DFT results

wurtzite AlN (P63mc), Y on Al's site next to a vacancy of Al, charge -2, spin 1/2, about Cs symmetry, nucleus: Al with 4 N at 1.86 to 1.92 Å, 1.86 Å from the atom with the most spin, mean of 2 alike by DD-PBE0 on HSE06 geometries → quadrupole coupling constant C_Q(²⁷Al) 5.18 MHz, atomic spin population (Voronoi partitioning) 0.001 electrons